Q: What does r2SCAN on r2SCAN+rVV10 geometries give for an unsupported (100) nanosheet comprising 6 cationic layers of orthorhombic Pca21-HfO$_{2}$ (polar axis c, 1×2 cell, bare, doped with 1 Nb for Hf and 1 N for O per 51 Å² cell, dopants in the outermost cation layer) (remark: not checked against measurements; the doped film is only metastable)?
A: The solution energy (taking up monoclinic NbON and giving off monoclinic HfO2) is -0.359 eV per Nb and the change on doping in the vacuum-level step (face near the dopants minus far face) is -0.28 eV.